vdW-DF-cx gives B1 Cl1 O3 Si1 (space group P-1) a volume of 17.3 Å³ per atom.
HSE gives KFeHfTe4 (space group Cm) a theoretical band gap of 0.83 eV.
r²SCAN predicts that As4 Ba3 Zn2 (space group C2/m) has a density of 5.52 g/cm³, an energy above competing phases of 5 meV/atom, a cohesive energy of 3.33 eV/atom and a states at Fermi level of 0.09 per eV per atom.
r²SCAN gives C2 Ta1 Ti1 (space group R-3m) a density of 9.86 g/cm³, a cohesive energy of 7.86 eV/atom and a states at Fermi level of 0.28 per eV per atom.
r²SCAN predicts that Ba3 Nb6 O26 Si4 (space group P-62m) has a formation energy of -3.10 eV per atom.
r²SCAN gives Ag1 Mg3 (space group P6_3/mmc) a density of 3.60 g/cm³, an energy above competing phases of 25 meV/atom, a cohesive energy of 2.10 eV/atom and a states at Fermi level of 0.29 per eV per atom.
r²SCAN predicts that CsHg2AlF6 (space group P42/mmc) has a volume of 17.0 Å³ per atom.
r²SCAN predicts that Co1 H6 Rb1 V1 (space group C2/m) (remark: the magnetic order is undecided) has a largest atomic moment of 1.71 μB, a magnetisation of 0.02 T, a size of the spin polarisation at Fermi level of 46 % and a lead of parallel spins over the best other order of -1 meV per magnetic atom.
r2SCAN+rVV10 gives B1 F4 Rb1 (space group I-42m) a net magnetic moment of 0.00 μB per atom.
r2SCAN+U predicts that Cs1 Fe1 O4 Ti1 (space group F-43m) has a formation energy of -2.44 eV per atom.
the learned potential PET-MAD (on structures that it relaxed and DFT didn't) gives Li6 S9 Sb4 (space group C2/m) (ion: Li, by: vacancy) a migration barrier for Li by vacancies, by a learned potential of 0.33 eV.
r²SCAN predicts that C2 Cd1 N2 Ni1 (space group P31m) has a formation energy of 0.34 eV per atom.